Computed values

crystal & symmetry & case & functional & remark & result \\
\hline
W2Se3S & - & sheet, +2.4% biaxial strain in its plane & DFT-PBE & - & computed E_g (direct) 1.334 eV \\
Zn2STe & R3m & +1.6% biaxial strain in the (0001) plane & DFT-PBEsol & - & V/N 24.0 Å³ per atom \\
O2 Si1 & I41/amd, tetragonal & - & BKS (force field) & - & ΔE (vs. C2 phase) -310.7 meV/atom \\
Al2 Ni1 Rh1 & P4/mmm, tetragonal & ε_biax = -1.2% in the (001) plane & PET-OMat-S (machine-learned potential) & - & elastic strain energy 1.663 meV/atom; average in-plane stress (σ_xx + σ_yy)/2 (tensile > 0) -1.768 GPa \\
Hf1 I2 N2 Zr1 & - & sheet & HSE06@PBE & doubtful & CBM depth below vacuum 3.56 eV \\
Li16 O1 P8 Ta2 & R-3, rhombohedral & - & DFT-PBEsol & - & directionally averaged hole effective mass (harmonic mean) 1.147 m_e \\
Sc2Ru2AsP & P-6 & - & DFT-PBE & - & mean density of states in a window of roughly ±0.4 eV centred on E_F 0.381 states/eV per atom \\
Ta2NbSe2Te4 & Cm & +0.75% uniaxial strain along [001] & PBE+D3(BJ) & - & mean density of states in a window of roughly ±0.2 eV centred on E_F 0.339 states/eV per atom; elastic strain energy 0.164 meV/atom; uniaxial stress σ (positive in tension) 0.459 GPa \\